Pt₇TbGe₂ [I4/mmm] / r²SCAN / density 16.37 g/cm^3 / E_hull (compound itself excluded from the hull) 108 meV atom⁻¹ / Fermi-level density of states 0.37 per eV per atom
NaMgSb [P4/nmm] / r²SCAN / density 3.43 g/cm^3 / E_hull (compound itself excluded from the hull) -119 meV atom⁻¹ / atomization energy per atom 2.44 eV/atom
Ta2NiSe5 [Cmcm] / r2SCAN+rVV10 / crystal elongation from the Wulff construction 1.34 / Wulff shape flatness 3.38 / surface area fraction of the dominant form on the equilibrium crystal shape 58 % / ⟨γ⟩_Wulff 0.36 J m⁻² / energy of formation for a particle 5 nanometres in size -0.746 eV/atom / equilibrium morphology sphericity 0.69
InMg₂AgSe₄(001) surface [Cm] / r²SCAN / surface formation energy 0.42 J m⁻²
NiCoTi₂ [P4/mmm] / GGA-PBEsol / heat of formation -0.38 eV/atom
GaMn₇N [P4mm] / r²SCAN (remark: the magnetic order is undecided) / total magnetic moment per atom 0.37 Bohr magnetons per atom
ordered Mg₀.₅Cd₀.₅Te [P4̄m2] / vdW-DF3-opt2 / volume per atom 34.3 Å³ per atom
Lu6N5 [C2/m], (021) surface / r²SCAN / work function Φ 3.09 eV
Ti3WC4 [I4/mmm] / r²SCAN / total magnetic moment per atom 0.00 Bohr magnetons per atom
Pt₃TiSc₂ [P4/mmm] / r²SCAN / volume per atom 17.2 Å³ per atom
Sc2V2C3 [C2/m], (31-1) surface / r2SCAN+rVV10 / work function Φ 3.79 eV
Ba₃SbN [Imma], no spin / r²SCAN / volume per atom 33.5 Å³ per atom
Bi₈La₁₀O₂₇ [P1] / G0W0 from r2SCAN (with r2SCAN's spin-orbit coupling added) / calculated smallest direct gap from G0W0 with spin-orbit coupling 2.61 eV / calculated G₀W₀+SOC gap difference E_g(direct) − E_g(fundamental) 0.00 eV
Ga₂Ca₃N₄ [I4₁/acd] / r²SCAN / heat of formation -0.91 eV/atom
silver sulfide(021) surface [Cmcm] / r2SCAN+rVV10 (remark: perhaps lowered by a distortion) / surface formation energy 0.52 J m⁻²
PdCoP [P4/nmm] / r²SCAN / heat of formation -0.55 eV/atom
ZrTe₂S(101) surface [P2₁/m] / rev-vdW-DF2 / work function Φ 4.73 eV
ordered Sr₀.₈Ca₀.₂O [C2/m] / r²SCAN / density 4.74 g/cm^3 / E_hull (compound itself excluded from the hull) 19 meV atom⁻¹ / atomization energy per atom 5.34 eV/atom
gadolinium molybdate(100) surface [Pba2] / r²SCAN (remark: perhaps lowered by a distortion) / surface formation energy 0.63 J m⁻²
bixbyite In2O3 [Ia-3], interstitial Li / r²SCAN (remark: may include the filling of a band) / binding energy (BE) of one additional Li atom 0.77 eV / insertion voltage for a single Li atom 0.77 V
zirconium trisulfide(101) surface [P2₁/m] / r2SCAN+D4 / surface formation energy 0.36 J m⁻²
CdMg₂TeSe₂ [Cmc2₁] / HSE / heat of formation -1.10 eV/atom
K4Bi2O5 [P-1] / derived from HSE06, and from the study of self-trapping (r2SCAN, with the carrier's self-interaction removed), with any spin-orbit correction / calculated band gap (including any spin-orbit correction) minus the self-trapped hole level depth 2.31 eV
Be₃Fe₂B [R3̄m] / r²SCAN / density 5.12 g/cm^3 / E_hull (compound itself excluded from the hull) 13 meV atom⁻¹ / atomization energy per atom 4.72 eV/atom / Fermi-level density of states 0.27 per eV per atom
Pt₄Lu₃(101̄0) surface [R3̄] / r²SCAN / surface formation energy 1.41 J m⁻²
PaNaO₃(110) surface [Pm3̄m] / r2SCAN+rVV10 / surface formation energy 1.04 J m⁻²
InAsS₃ [Cmc2₁], Mg in an interstitial position / the study of a defect (r2SCAN+rVV10, against HSE06's band edges) / E_f(defect) at E_F = (E_V + E_C)/2 for the most favorable chemical potentials 1.22 eV / formation energy of the interstitial with the Fermi level at midgap, referenced to the pure element -2.10 eV
hexagonal Pd2Ge [P-62m], interstitial Al / r²SCAN (remark: with the framework broken) / binding energy (BE) of one additional Al atom 0.37 eV
CdMg₂O₃ [P3̄m1] / r²SCAN / density 5.51 g/cm^3 / E_hull (compound itself excluded from the hull) 56 meV atom⁻¹ / atomization energy per atom 4.52 eV/atom
Ga₂Bi₂Te₅ [P3̄m1] / DFT-LDA / heat of formation -0.17 eV/atom
Ge2As2Se5 [P-3m1] / HSE / calculated E_g^dir 0.74 eV
Ga₂Mo(311) surface [Fddd] / r²SCAN / work function Φ 4.39 eV